Task: estimate the GGA-PBEsol result for MnFeCoNi₅ [Pmm2] (+3.6% (001) biaxial strain, out-of-plane dimension fixed).
Answer: net magnetic moment μ 1.34 μB/atom

Task: estimate the HSEsol result for a 2D form of WPt₂Te₆.
Answer: computed electronic band gap 0.00 eV

Task: estimate the GGA-PBE result for KLaSn₂O₆ [Amm2].
Answer: average volume per atom 13.9 Å^3/atom

Task: estimate the GFN1-xTB (tight binding) result for GeSi6C [Pm] (+1% biaxial strain in the (010) plane).
Answer: average volume per atom 19.5 Å^3/atom